DFT results

| Crystal | Symmetry | System | Method | Remark | Result |
|---|---|---|---|---|---|
| the C54 TiSi2(001) / about 5 Å of melt-quenched TiN / C54 TiSi2(001) junction | - | the lowest in energy of 3 small samples, listed from the bottom up, close-packed rows parallel, with a the shortest axis and c the longest | RPBE | the same calculation in r2SCAN missed its lab check; a learned potential made the glass; the film has reacted with the leads | minimum rigid work of separation over all cuts 3.20 J m-2; rigid work of separation (between the lower TiSi2 and the TiN) 3.21 J/m²; rigid work of separation (between the TiN and the upper TiSi2) 3.38 J/m² |
| the fcc Rh(111) / about 10 Å of melt-quenched W2C / fcc Rh(111) junction | - | the lowest in energy of 3 small samples, listed from the bottom up, close-packed rows parallel, the two leads aligned | RPBE | the same calculation in r2SCAN missed its lab check; a learned potential made the glass | minimum rigid work of separation over all cuts 2.94 J m-2; relaxed W_sep, weakest rigid-cut plane 2.41 J m-2; W_sep (rigid), lower Rh to W2C 4.75 J m-2; W_sep (rigid), W2C to upper Rh 4.55 J m-2 |
| MnP-type NiSi(010) / about 10 Å of melt-quenched TiN / MnP-type NiSi(010) junction | - | 3 small samples computed, value for the lowest in energy, bottom layer written first and top layer last, close-packed atomic rows parallel | r2SCAN | this method missed its lab check; a learned potential made the glass | minimum rigid work of separation over all cuts 3.15 J m-2; relaxed W_sep, weakest rigid-cut plane 2.42 J m-2; rigid work of separation (between the lower NiSi and the TiN) 3.52 J/m²; rigid work of separation (between the TiN and the upper NiSi) 3.15 J/m² |
| C11b WSi2(110) / about 10 Å of melt-quenched TiN / C11b WSi2(110) junction | - | 3 small samples computed, value for the lowest in energy, bottom layer written first and top layer last, close-packed atomic rows parallel | PBEsol | the same calculation in r2SCAN missed its lab check; a learned potential made the glass | minimum rigid work of separation over all cuts 3.52 J m-2; relaxed W_sep, weakest rigid-cut plane 2.35 J m-2; rigid work of separation (between the lower WSi2 and the TiN) 3.69 J/m²; rigid work of separation (between the TiN and the upper WSi2) 3.52 J/m² |
| SiO2 (silica) | P3_121, no. 152 | cleavage along the (10-11) plane, α-quartz, corrugated cleavage surfaces interlocking by 0.76 Å, both O-terminated | r2SCAN | not checked against measurements; the electronic state may change as the cut opens; this cut was chosen for its relaxed work, and a flat one may break fewer bonds; the indices depend on the axes' setting, which may be turned 180° about c from the usual one | unrelaxed cleavage energy (total for both faces) 6.11 J m-2; separation δ at maximum traction 0.53 Å; unrelaxed cleavage energy per broken bond 6.45 eV |
| hcp Ru(0001) / about 10 Å of melt-quenched TaN / hcp Ru(0001) junction | - | 3 small samples computed, value for the lowest in energy, bottom layer written first and top layer last, close-packed atomic rows parallel | PBEsol | the same calculation in r2SCAN missed its lab check; a learned potential made the glass | minimum rigid work of separation over all cuts 4.86 J m-2; relaxed W_sep, weakest rigid-cut plane 3.47 J m-2; W_sep (rigid), lower Ru to TaN 4.98 J m-2; W_sep (rigid), TaN to upper Ru 5.82 J m-2 |
| TiC (titanium carbide) | Fm-3m, no. 225 | cleavage along the (311) plane, fracture surfaces ending in C and Ti layers respectively, originally 0.65 Å apart | RPBE on rescaled r2SCAN geometries | not checked against measurements | unrelaxed cleavage energy (total for both faces) 7.67 J m-2; rigid-block cohesive strength estimated at the separation of maximum traction in r2SCAN 45.7 GPa |
| fcc rhodium(111) electrodes sandwiching roughly 10 Å of melt-quenched Ta3SiN2 | - | lowest-energy of 3 small models, layers bottom-up, close-packed directions parallel, leads aligned | PBEsol | the same calculation in r2SCAN missed its lab check; a learned potential made the glass | minimum rigid work of separation over all cuts 4.03 J m-2; W_sep (rigid), lower Rh to Ta3SiN2 5.16 J m-2; W_sep (rigid), Ta3SiN2 to upper Rh 5.84 J m-2 |
| Mo/TaN/Mo trilayer of bcc Mo(110) and approximately 20 Å of TaN quenched from the melt | - | average over 3 small realizations, bottom layer first, close-packed rows parallel | r2SCAN | this method missed its lab check; a learned potential made the glass; it has moments that may be an artifact | minimum rigid work of separation over all cuts 4.71 J m-2; relaxed W_sep, weakest rigid-cut plane 2.89 J m-2 |
| W/Ti2ON/W trilayer of bcc W(110) and approximately 10 Å of Ti2ON quenched from the melt | - | 3 small samples computed, value for the lowest in energy, bottom layer written first and top layer last, close-packed atomic rows parallel | PBEsol | the same calculation in r2SCAN missed its lab check; a learned potential made the glass; the film has reacted with the leads | minimum rigid work of separation over all cuts 4.06 J m-2; relaxed W_sep, weakest rigid-cut plane 1.86 J m-2; W_sep (rigid), lower W to Ti2ON 6.10 J m-2; W_sep (rigid), Ti2ON to upper W 5.63 J m-2 |
| fcc rhodium(111) electrodes sandwiching roughly 15 Å of melt-quenched TaN | - | lowest-energy of 3 small models, layers bottom-up, close-packed directions parallel, leads aligned | RPBE | the same calculation in r2SCAN missed its lab check; a learned potential made the glass | minimum rigid work of separation over all cuts 2.77 J m-2; relaxed W_sep, weakest rigid-cut plane 2.59 J m-2; W_sep (rigid), lower Rh to TaN 5.00 J m-2; W_sep (rigid), TaN to upper Rh 5.30 J m-2 |
| fcc iridium(111) electrodes sandwiching roughly 10 Å of melt-quenched W2N | - | lowest-energy of 3 small models, layers bottom-up, close-packed directions parallel, leads aligned | PBEsol | the same calculation in r2SCAN missed its lab check; a learned potential made the glass | minimum rigid work of separation over all cuts 4.43 J m-2; relaxed W_sep, weakest rigid-cut plane 4.29 J m-2; W_sep (rigid), lower Ir to W2N 6.76 J m-2; W_sep (rigid), W2N to upper Ir 6.94 J m-2 |
| Bi (bismuth) | R-3m, no. 166 | cleavage along the (01-12) plane, A7 lattice, split between adjacent planes of atoms spaced 3.07 Å apart | PBEsol on rescaled r2SCAN geometries | not checked against measurements | unrelaxed cleavage energy (total for both faces) 0.908 J m-2; rigid-block cohesive strength estimated at the separation of maximum traction in r2SCAN 6.71 GPa |
| hcp Ru(0001) / about 10 Å of melt-quenched W5Si3 / hcp Ru(0001) junction | - | 3 small samples computed, value for the lowest in energy, bottom layer written first and top layer last, close-packed atomic rows parallel | r2SCAN | this method missed its lab check; a learned potential made the glass | minimum rigid work of separation over all cuts 4.91 J m-2; relaxed W_sep, weakest rigid-cut plane 3.85 J m-2; W_sep (rigid), lower Ru to W5Si3 5.25 J m-2; W_sep (rigid), W5Si3 to upper Ru 5.17 J m-2 |
| the C54 TiSi2(001) / about 5 Å of melt-quenched TaN / C54 TiSi2(001) junction | - | the lowest in energy of 3 small samples, listed from the bottom up, close-packed rows parallel, with a the shortest axis and c the longest | PBEsol | the same calculation in r2SCAN missed its lab check; a learned potential made the glass; the film is partly ordered; the film has reacted with the leads | minimum rigid work of separation over all cuts 4.00 J m-2; rigid work of separation (between the lower TiSi2 and the TaN) 4.76 J/m²; rigid work of separation (between the TaN and the upper TiSi2) 4.00 J/m² |
| the bcc Mo(110) / about 4 Å of melt-quenched MoO3 / bcc Mo(110) junction | - | the lowest in energy of 3 small samples, listed from the bottom up, close-packed rows parallel | RPBE | the same calculation in r2SCAN missed its lab check; a learned potential made the glass; the film has reacted with the leads | minimum rigid work of separation over all cuts 2.10 J m-2; relaxed W_sep, weakest rigid-cut plane 0.90 J m-2; W_sep (rigid), lower Mo to MoO3 5.71 J m-2; W_sep (rigid), MoO3 to upper Mo 6.06 J m-2 |
| hcp Ru(0001) / about 10 Å of melt-quenched W2B / hcp Ru(0001) junction | - | 3 small samples computed, value for the lowest in energy, bottom layer written first and top layer last, close-packed atomic rows parallel | RPBE | the same calculation in r2SCAN missed its lab check; a learned potential made the glass; the film has reacted with the leads | minimum rigid work of separation over all cuts 4.53 J m-2; relaxed W_sep, weakest rigid-cut plane 4.15 J m-2; W_sep (rigid), lower Ru to W2B 5.43 J m-2; W_sep (rigid), W2B to upper Ru 5.02 J m-2 |
| CsCl-type NiAl(110) / about 10 Å of melt-quenched Ti2ON / CsCl-type NiAl(110) junction | - | average over 3 small realizations, bottom layer first, close-packed rows parallel | r2SCAN | this method missed its lab check; a learned potential made the glass | minimum rigid work of separation over all cuts 2.85 J m-2; relaxed W_sep, weakest rigid-cut plane 2.11 J m-2 |
| LiNbO3 | R3c | cleavage on the (11-20) plane, LiNbO3-type structure, a corrugated cut whose sides interlock by 0.73 Å, with O outermost on both sides | r2SCAN | not checked against measurements; this cut was chosen for its relaxed work, and a flat one may break fewer bonds | unrelaxed cleavage energy (total for both faces) 4.06 J m-2; ideal cleavage strength (rigid separation) 26.8 GPa; separation δ at maximum traction 0.6 Å; unrelaxed cleavage energy per broken bond 0.87 eV |
| fcc aluminum(111) electrodes sandwiching roughly 10 Å of melt-quenched TaN | - | lowest-energy of 3 small structures, listed bottom→top, close-packed directions aligned, lower and upper leads twinned | RPBE | the same calculation in r2SCAN missed its lab check; a learned potential made the glass; the film is partly ordered | minimum rigid work of separation over all cuts 1.43 J m-2; W_sep (rigid), lower Al to TaN 3.56 J m-2; W_sep (rigid), TaN to upper Al 4.64 J m-2 |
| W/Ta3SiN2/W trilayer of bcc W(110) and approximately 10 Å of Ta3SiN2 quenched from the melt | - | 3 small samples computed, value for the lowest in energy, bottom layer written first and top layer last, close-packed atomic rows parallel | r2SCAN | this method missed its lab check; a learned potential made the glass | minimum rigid work of separation over all cuts 4.98 J m-2; relaxed W_sep, weakest rigid-cut plane 3.71 J m-2; W_sep (rigid), lower W to Ta3SiN2 6.07 J m-2; W_sep (rigid), Ta3SiN2 to upper W 5.80 J m-2 |